{"compound": "ordered BeTe₀.₅Se₀.₅", "space_group": "I4̄2d, tetragonal", "system": "electrons as charge carriers", "method": "HSE06+SOC", "highest power factor over relaxation time (300 K) [×10¹⁰ W/(m K² s)]": 9.1, "highest power factor over relaxation time (600 K) [×10¹⁰ W/(m K² s)]": 25, "highest power factor over relaxation time (900 K) [×10¹⁰ W/(m K² s)]": 45}
{"compound": "orthorhombic bismuth niobate", "system": "electrons as charge carriers", "method": "r2SCAN+SOC", "highest power factor over relaxation time (300 K) [×10¹⁰ W/(m K² s)]": 18, "highest power factor over relaxation time (600 K) [×10¹⁰ W/(m K² s)]": 28, "highest power factor over relaxation time (900 K) [×10¹⁰ W/(m K² s)]": 30}